Calculated properties

* 2H-MoS2, Ta incorporated on the Mo sublattice paired with the H interstitial (Ta_Mo–H_i), 2H polytype, at the measured lattice, charge 0, C2v symmetry, local vibrational mode: the 3rd highest of 4: r²SCAN harmonic vibrational wavenumber 718 cm⁻¹, harmonic vibrational frequency of the deuterated defect (H → D) 522 cm⁻¹
* Q³ α-cristobalite SiO2(101) surface (4.9 SiOH nm⁻²), band of the O-H stretch of hydrogen-bonded OH bonded to Si (the higher in wavenumber of 2 such; one mode per cell) at the reacting site after the step Hf-O-H* + ZnEt2 → Hf-O-ZnEt* + C2H6 (earlier: HfCl4 binds at O-H and loses Cl as HCl, then H2O replaces the grafted group's Cl with OH, releasing HCl (three times)), in-plane cell area of 1.6 nm²: rev-vdW-DF2 (remark: such values missed their lab check in r2SCAN+rVV10; the product may have lower forms) ω_harm 3292 cm⁻¹
* hydroxylated α-Al2O3(0001) surface with 15.3 bridging OH groups per nm², band of the C-C stretch of CH bonded to two C and Ru (mixed with the bend of CH bonded to two C and Ru; the lower in wavenumber of 2 such; 2 modes per cell) at the reacting site after the step O-H* + Ru(EtCp)2 → O-Ru(EtCp)* + EtCpH, in-plane cell area of 1.4 nm²: r2SCAN+rVV10 (remark: such values missed their lab check in r2SCAN+rVV10; the product may have lower forms) ω_harm (intensity-weighted mean) 1387 cm⁻¹, harmonic band position after H → D exchange 1319 cm⁻¹
* wurtzite AlN in P63mc, Li on Al's site next to interstitial H, charge +1, Cs symmetry, local vibrational mode: the only one, mainly a stretch of N-H: RPBE at r2SCAN's lattice (remark: the ground state's spin is unsure) harmonic vibrational wavenumber 3487 cm⁻¹
* O/Ru(0001) at θ = 1/4 ML, hcp hollow sites, (2×2), band of the in-plane vibration of H bonded to three Ru (the higher in wavenumber of 2 such; one mode per cell) at the reacting site after the step Pt(MeCp)Me3 → C9H15Pt* + H* (Pt(MeCp)Me3 dissociates at a C-H bond of the ring's methyl), in-plane cell area of 1.0 nm²: GGA-PBEsol (remark: such values missed their lab check in r2SCAN+rVV10; the product may have lower forms) ω_harm 897 cm⁻¹
* ZrSiO4 in I41/amd, La incorporated on the Zr sublattice paired with P incorporated on the Si sublattice (LaZr–PSi), charge 0, C2v symmetry, local vibrational mode: the only one: HSE06 at r2SCAN's lattice (remark: its lab check passed, but had no case like this; may lie within the host's longitudinal optical band) harmonic vibrational wavenumber 1139 cm⁻¹
* polar orthorhombic HfO2 in Pca21, C incorporated on the O sublattice paired with Si incorporated on the Hf sublattice (CO–SiHf), charge +4, at a 4-fold site of O, C1 symmetry, local vibrational mode: the 2nd highest of 5, mainly a stretch of O-C: r²SCAN (remark: its lab check passed, but had no case like this) harmonic vibrational wavenumber 1403 cm⁻¹, harmonic frequency with ¹³C substituted for ¹²C at the defect C atom 1367 cm⁻¹, harmonic wavenumber after ¹⁶O → ¹⁸O isotopic substitution of one oxygen atom 1.28 Å from the defect's carbon 1378 cm⁻¹
* cubic AlAs, Si incorporated on the Al sublattice paired with Te incorporated on the As sublattice (SiAl–TeAs), charge 0, C3v symmetry, local vibrational mode: the 2nd highest of 3, mostly of atoms other than the defect's Si, 2-fold degenerate, in a phonon gap: RPBE at r2SCAN's lattice (remark: its lab check passed, but had no case like this) ω_harm (64-site cell, 1 k-point) 308 cm⁻¹